We ran PET-OMat-S (machine-learned potential) on VNbO4 (space group C2/m) and found that its polycrystalline shear modulus in the Voigt-Reuss-Hill approximation is 54.41 GPa, its VRH-averaged elastic modulus E is 146.1 GPa, its highest Γ-point phonon frequency of the simulation cell is 839.5 cm⁻¹, its polycrystalline Poisson's ratio ν (Hill average) is 0.343, its isotropic aggregate V$_{P}$ is 7.288 km/s and its S-wave velocity of the polycrystalline material is 3.567 km/s.

When Sb$_{2}$SSe$_{2}$ (space group R3m, #160) is calculated with PET-OMat-S+D3(BJ) (machine-learned potential), the polycrystalline shear modulus in the Voigt-Reuss-Hill approximation is 17.49 GPa, the VRH-averaged elastic modulus E is 45.41 GPa, the C$_{11}$ is 76.18 GPa, the C$_{12}$ is 29.39 GPa, the C$_{13}$ is 25.49 GPa and the C$_{33}$ is 41.74 GPa.

When Ag6Ni2RhAu3 (space group Cmmm) is calculated with PET-OMat-S (machine-learned potential), the polycrystalline shear modulus in the Voigt-Reuss-Hill approximation is 32.56 GPa, the VRH-averaged elastic modulus E is 89.35 GPa, the highest Γ-point phonon frequency of the simulation cell is 199.3 cm⁻¹, the excess enthalpy over a mechanical mixture of P4/mmm Ag$_{2}$NiAu and P4/mmm Ag$_{2}$RhAu is 1.902 meV/atom, the polycrystalline Poisson's ratio ν (Hill average) is 0.372 and the isotropic aggregate V$_{P}$ is 3.594 km/s.

We ran PET-OMat-S (machine-learned potential) on FeMgRbCsH$_{6}$ (space group P3m1, #156) and found that its polycrystalline shear modulus in the Voigt-Reuss-Hill approximation is 10.82 GPa, its VRH-averaged elastic modulus E is 27.62 GPa, its highest Γ-point phonon frequency of the simulation cell is 1538 cm⁻¹, its excess enthalpy over a mechanical mixture of P-3m1 Rb$_{2}$MgFeH$_{6}$ and P-3m1 Cs$_{2}$MgFeH$_{6}$ is 1.454 meV/atom, its polycrystalline Poisson's ratio ν (Hill average) is 0.276 and its isotropic aggregate V$_{P}$ is 3.360 km/s.

When Ga5SbAs2Se3 (space group Pmm2) is calculated with DFT (PBEsol), the polycrystalline shear modulus in the Voigt-Reuss-Hill approximation is 24.02 GPa, the VRH-averaged elastic modulus E is 61.01 GPa, the highest Γ-point phonon frequency of the simulation cell is 269.9 cm⁻¹, the excess enthalpy over a mechanical mixture of Pmm2 Ga$_{5}$As$_{3}$Se$_{3}$ and Pmm2 Ga$_{5}$Sb$_{3}$Se$_{3}$ is 8.276 meV/atom, the polycrystalline Poisson's ratio ν (Hill average) is 0.270 and the isotropic aggregate V$_{P}$ is 3.825 km/s.

We ran SevenNet-0 (machine-learned potential) on La₆SeSO₆ (space group R3, No. 146) and found that its polycrystalline shear modulus in the Voigt-Reuss-Hill approximation is 29.48 GPa, its VRH-averaged elastic modulus E is 75.45 GPa, its highest Γ-point phonon frequency of the simulation cell is 370.2 cm⁻¹, its excess enthalpy over a mechanical mixture of R-3 La$_{3}$SO$_{3}$ and R-3 La$_{3}$SeO$_{3}$ is 1.992 meV/atom, its polycrystalline Poisson's ratio ν (Hill average) is 0.280 and its isotropic aggregate V$_{P}$ is 4.144 km/s.

When Cu$_{3}$Pt$_{2}$ (space group P4/mmm, #123) is calculated with EAM (force field) (remark: doubtful: it relaxed to a cell whose proportions differ from the given one's by over 8%), the polycrystalline shear modulus in the Voigt-Reuss-Hill approximation is 48.74 GPa, the VRH-averaged elastic modulus E is 133.0 GPa, the C$_{11}$ is 239.8 GPa, the C$_{12}$ is 105.1 GPa, the C$_{13}$ is 147.6 GPa and the C$_{33}$ is 191.8 GPa.

We ran SevenNet-l3i5+D3(BJ) (machine-learned potential) on Y3Sc4N7 (space group I4mm) and found that its polycrystalline shear modulus in the Voigt-Reuss-Hill approximation is 127.2 GPa, its VRH-averaged elastic modulus E is 309.5 GPa, its C$_{11}$ is 348.2 GPa, its C$_{12}$ is 102.4 GPa, its C$_{13}$ is 93.14 GPa and its C$_{33}$ is 367.7 GPa.

When CuAgIn₄As₂Te₄ (space group #21) is calculated with PET-OMat-S+D3(BJ) (machine-learned potential), the polycrystalline shear modulus in the Voigt-Reuss-Hill approximation is 17.59 GPa, the VRH-averaged elastic modulus E is 47.10 GPa, the highest Γ-point phonon frequency of the simulation cell is 209.7 cm⁻¹, the excess enthalpy over a mechanical mixture of I-4m2 CuIn$_{2}$AsTe$_{2}$ and I-4m2 AgIn$_{2}$AsTe$_{2}$ is 0.130 meV/atom, the polycrystalline Poisson's ratio ν (Hill average) is 0.339 and the isotropic aggregate V$_{P}$ is 3.510 km/s.

When PtSnO$_{4}$ (space group C2/m, #12) is calculated with SevenNet-l3i5+D3(BJ) (machine-learned potential), the polycrystalline shear modulus in the Voigt-Reuss-Hill approximation is 38.78 GPa, the VRH-averaged elastic modulus E is 98.01 GPa and the polycrystalline Poisson's ratio ν (Hill average) is 0.264.

We ran MACE-MPA-0 (machine-learned potential) on Zn$_{2}$LaBaSi$_{2}$ (space group P-3m1, #164) and found that its polycrystalline shear modulus in the Voigt-Reuss-Hill approximation is 34.88 GPa, its VRH-averaged elastic modulus E is 84.41 GPa, its C$_{11}$ is 119.1 GPa, its C$_{12}$ is 24.21 GPa, its C$_{13}$ is 26.83 GPa and its C$_{33}$ is 61.75 GPa.

We ran GFN1-xTB (tight binding) on Al2PAs (space group P4/mmm) and found that its polycrystalline shear modulus in the Voigt-Reuss-Hill approximation is 41.90 GPa, its VRH-averaged elastic modulus E is 108.7 GPa, its C$_{11}$ is 144.7 GPa, its C$_{12}$ is 83.63 GPa, its C$_{13}$ is 39.07 GPa and its C$_{33}$ is 189.2 GPa.

We ran PET-OMat-S (machine-learned potential) on Mg4GaSn5 (space group P4/mmm) and found that its polycrystalline shear modulus in the Voigt-Reuss-Hill approximation is 10.33 GPa, its VRH-averaged elastic modulus E is 28.81 GPa, its C$_{11}$ is 72.75 GPa, its C$_{12}$ is 26.91 GPa, its C$_{13}$ is 36.09 GPa and its C$_{33}$ is 64.18 GPa.

When ZrY$_{2}$Sb$_{3}$ (space group I4/mmm, #139) is calculated with MACE-MPA-0 (machine-learned potential), the polycrystalline shear modulus in the Voigt-Reuss-Hill approximation is 39.56 GPa, the VRH-averaged elastic modulus E is 98.79 GPa, the C$_{11}$ is 114.5 GPa, the C$_{12}$ is 67.21 GPa, the C$_{13}$ is 14.72 GPa and the C$_{33}$ is 167.3 GPa.

We ran SevenNet-l3i5 (machine-learned potential) on Au$_{5}$Pd$_{5}$Mg$_{2}$ (space group C2/m, #12) and found that its polycrystalline shear modulus in the Voigt-Reuss-Hill approximation is 36.97 GPa, its VRH-averaged elastic modulus E is 101.1 GPa, its polycrystalline Poisson's ratio ν (Hill average) is 0.368, its isotropic aggregate V$_{P}$ is 3.690 km/s, its S-wave velocity of the polycrystalline material is 1.687 km/s and its θ$_{D}$ from the mean sound velocity is 221.6 K.

When AlGa$_{4}$P$_{4}$Sb (space group Cm, #8) is calculated with DFT (PBEsol), the polycrystalline shear modulus in the Voigt-Reuss-Hill approximation is 45.90 GPa, the VRH-averaged elastic modulus E is 114.7 GPa, the polycrystalline Poisson's ratio ν (Hill average) is 0.250, the empirically predicted hardness H$_{V}$ is 6.931 GPa and the isotropic aggregate V$_{P}$ is 5.703 km/s.

We ran MACE-MPA-0 (machine-learned potential) on Cu$_{3}$Ag$_{2}$Co$_{3}$ (space group P3m1, #156) and found that its polycrystalline shear modulus in the Voigt-Reuss-Hill approximation is 45.46 GPa, its VRH-averaged elastic modulus E is 122.1 GPa, its C$_{11}$ is 218.1 GPa, its C$_{12}$ is 117.7 GPa, its C$_{13}$ is 71.08 GPa and its C$_{33}$ is 213.2 GPa.

When PdY$_{2}$As$_{2}$ (space group P6$_{3}$mc, #186) is calculated with PET-OMat-S (machine-learned potential), the polycrystalline shear modulus in the Voigt-Reuss-Hill approximation is 40.38 GPa, the VRH-averaged elastic modulus E is 104.8 GPa, the C$_{11}$ is 157.2 GPa, the C$_{12}$ is 85.60 GPa, the C$_{13}$ is 57.78 GPa and the C$_{33}$ is 96.92 GPa.

We ran DFT (PBEsol) on Sn$_{2}$CdZnAs$_{4}$ (space group I-4, #82) and found that its polycrystalline shear modulus in the Voigt-Reuss-Hill approximation is 27.87 GPa, its VRH-averaged elastic modulus E is 72.15 GPa, its highest Γ-point phonon frequency of the simulation cell is 229.8 cm⁻¹, its excess enthalpy over a mechanical mixture of I-42d CdSnAs$_{2}$ and I-42d ZnSnAs$_{2}$ is 4.793 meV/atom, its polycrystalline Poisson's ratio ν (Hill average) is 0.295 and its isotropic aggregate V$_{P}$ is 4.126 km/s.

When RhNaS$_{2}$ (space group P-3m1, #164) is calculated with PET-OMat-S (machine-learned potential), the polycrystalline shear modulus in the Voigt-Reuss-Hill approximation is 34.40 GPa, the VRH-averaged elastic modulus E is 88.26 GPa, the C$_{11}$ is 143.4 GPa, the C$_{12}$ is 50.99 GPa, the C$_{13}$ is 37.44 GPa and the C$_{33}$ is 90.90 GPa.

When SnIn$_{4}$Ni$_{15}$ (space group P4/mmm, #123) is calculated with r2SCAN meta-GGA (remark: doubtful), the polycrystalline shear modulus in the Voigt-Reuss-Hill approximation is 77.74 GPa, the VRH-averaged elastic modulus E is 203.2 GPa, the C$_{11}$ is 237.5 GPa, the C$_{12}$ is 144.9 GPa, the C$_{13}$ is 144.1 GPa and the C$_{33}$ is 236.0 GPa.

We ran PET-OMat-S (machine-learned potential) on Pd2Pt3Te (space group C2/m) and found that its polycrystalline shear modulus in the Voigt-Reuss-Hill approximation is 30.19 GPa, its VRH-averaged elastic modulus E is 85.55 GPa, its highest Γ-point phonon frequency of the simulation cell is 188.9 cm⁻¹, its polycrystalline Poisson's ratio ν (Hill average) is 0.417, its isotropic aggregate V$_{P}$ is 3.720 km/s and its S-wave velocity of the polycrystalline material is 1.404 km/s.

When AuCs$_{5}$As$_{2}$ (space group R-3m, #166) is calculated with PET-OMat-S (machine-learned potential), the polycrystalline shear modulus in the Voigt-Reuss-Hill approximation is 5.31 GPa, the VRH-averaged elastic modulus E is 14.14 GPa, the C$_{11}$ is 23.11 GPa, the C$_{12}$ is 14.18 GPa, the C$_{13}$ is 4.85 GPa and the C$_{33}$ is 32.16 GPa.

When Zn$_{3}$Cd$_{2}$S$_{2}$Se$_{3}$ (space group Imm2, #44) is calculated with PET-OMAD-S+D3(BJ) (machine-learned potential), the polycrystalline shear modulus in the Voigt-Reuss-Hill approximation is 21.97 GPa, the VRH-averaged elastic modulus E is 59.46 GPa, the polycrystalline Poisson's ratio ν (Hill average) is 0.353, the isotropic aggregate V$_{P}$ is 4.258 km/s, the S-wave velocity of the polycrystalline material is 2.029 km/s and the θ$_{D}$ from the mean sound velocity is 240.8 K.

We ran DFT (PBEsol) on CsTiTe2 (space group C2/c) and found that its polycrystalline shear modulus in the Voigt-Reuss-Hill approximation is 6.13 GPa, its VRH-averaged elastic modulus E is 15.88 GPa, its largest on-site spin moment is 0.878 Bohr magnetons, its polycrystalline Poisson's ratio ν (Hill average) is 0.295, its isotropic aggregate V$_{P}$ is 2.152 km/s and its S-wave velocity of the polycrystalline material is 1.160 km/s.

We ran PET-OMat-S+D3(BJ) (machine-learned potential) on W$_{3}$Se$_{2}$S$_{3}$Te (space group Cm, #8) and found that its polycrystalline shear modulus in the Voigt-Reuss-Hill approximation is 31.86 GPa, its VRH-averaged elastic modulus E is 79.16 GPa, its highest Γ-point phonon frequency of the simulation cell is 409.9 cm⁻¹, its excess enthalpy over a mechanical mixture of Cm W$_{3}$Se$_{5}$Te and Cm W$_{3}$S$_{5}$Te is -6.120 meV/atom and its polycrystalline Poisson's ratio ν (Hill average) is 0.242.

When AlRuBa$_{2}$O$_{6}$ (space group Fm-3m, #225) is calculated with MACE-MPA-0 (machine-learned potential) (remark: not the ground state), the polycrystalline shear modulus in the Voigt-Reuss-Hill approximation is 76.16 GPa, the VRH-averaged elastic modulus E is 195.0 GPa, the C$_{11}$ is 215.0 GPa, the C$_{12}$ is 114.3 GPa, the C$_{44}$ is 100.5 GPa and the polycrystalline Poisson's ratio ν (Hill average) is 0.280.

When Zr$_{2}$SSe$_{3}$ (space group Pmn2$_{1}$, #31) is calculated with PET-OMAD-S+D3(BJ) (machine-learned potential), the polycrystalline shear modulus in the Voigt-Reuss-Hill approximation is 25.79 GPa, the VRH-averaged elastic modulus E is 64.19 GPa and the polycrystalline Poisson's ratio ν (Hill average) is 0.244.

We ran PET-OMAD-S (machine-learned potential) on Ga$_{2}$Pt$_{2}$ScCa (space group P-3m1, #164) and found that its polycrystalline shear modulus in the Voigt-Reuss-Hill approximation is 30.48 GPa, its VRH-averaged elastic modulus E is 81.21 GPa, its C$_{11}$ is 175.5 GPa, its C$_{12}$ is 106.5 GPa, its C$_{13}$ is 48.24 GPa and its C$_{33}$ is 74.82 GPa.

When In4P2AsSb (space group P3m1) is calculated with PET-OMat-S+D3(BJ) (machine-learned potential), the polycrystalline shear modulus in the Voigt-Reuss-Hill approximation is 12.29 GPa, the VRH-averaged elastic modulus E is 34.19 GPa, the C$_{11}$ is 78.25 GPa, the C$_{12}$ is 40.06 GPa, the C$_{13}$ is 34.39 GPa and the C$_{33}$ is 95.48 GPa.

When Mg6SSe5 (space group C2/m) is calculated with GAM, the polycrystalline shear modulus in the Voigt-Reuss-Hill approximation is 36.27 GPa, the VRH-averaged elastic modulus E is 89.20 GPa, the polycrystalline Poisson's ratio ν (Hill average) is 0.230, the isotropic aggregate V$_{P}$ is 5.222 km/s and the S-wave velocity of the polycrystalline material is 3.093 km/s.

We ran PET-MAD-S 1.6 (machine-learned potential) on TlLa$_{5}$Se$_{3}$S (space group Cm, #8) and found that its polycrystalline shear modulus in the Voigt-Reuss-Hill approximation is 31.41 GPa, its VRH-averaged elastic modulus E is 81.53 GPa, its highest Γ-point phonon frequency of the simulation cell is 217.8 cm⁻¹, its excess enthalpy over a mechanical mixture of I4/m La$_{5}$TlSe$_{4}$ and I4/m La$_{5}$TlS$_{4}$ is 3.761 meV/atom, its polycrystalline Poisson's ratio ν (Hill average) is 0.298 and its isotropic aggregate V$_{P}$ is 4.030 km/s.